DFT results

Q: What does r2SCAN+rVV10 give for the initially bare bixbyite In₂O₃(111) surface after replacement of 0.6 O/nm² with Br (2 Br per O replaced) (A = 1.78 nm² per surface cell)?
A: The shift of the vacuum level from the unmodified surface (against the potential deep in the slab) is 0.23 eV.

Q: What does PBEsol give for the band of the umbrella of CH3 bonded to C (one mode per cell) at the reacting site after the step O-H* + Si(nPr)(OMe)3 → O-Si(nPr)(OMe)2* + MeOH on SiO₂ (amorphous, surface OH: 4.1 nm⁻²) (A_cell = 1.5 nm²) (remark: such values missed their lab check in r2SCAN+rVV10; one small patch, and a learned potential made the glass; the product may have lower forms)?
A: The harmonic wavenumber is 1338 cm-1.

Task: estimate the scalar-relativistic r2SCAN result for an isolated pair of neutral Cl and V atoms (lowest electronic state found, spin-unrestricted).
Answer: net number of unpaired spins (1.1 Å apart) 6, net number of unpaired spins (1.5 Å apart) 4, net number of unpaired spins (1.6 Å apart) 4, net number of unpaired spins (1.8 Å apart) 4 and net number of unpaired spins (2 Å apart) 4

Task: estimate the r2SCAN result for (100) cleavage of titanium dioxide (P4₂/mnm) (rutile form, two oxygen-terminated surfaces, layer spacing at the cut 0.50 Å before cleavage).
Answer: rigid separation energy (at a rigid opening of 1.05 Å) 2.262 J/m², rigid separation energy (at a rigid opening of 1.4 Å) 2.783 J/m², rigid separation energy (at a rigid opening of 1.9 Å) 3.188 J/m², rigid separation energy (at a rigid opening of 2.6 Å) 3.423 J/m², rigid separation energy (at a rigid opening of 3.6 Å) 3.521 J/m² and rigid separation energy (rigidly separated, far apart) 3.543 J/m²